Crystal & Space group & System & Method & Mass density [g/cm³] & Cohesive energy Ec [eV/atom] & Total DOS at the Fermi energy [per eV per atom] \\
\hline
cubic ZrTa3Ge4 (zirconium tantalum germanide) & Pm-3m & spin-unpolarized & r2SCAN meta-GGA & 10.43 & 5.78 & 0.552 \\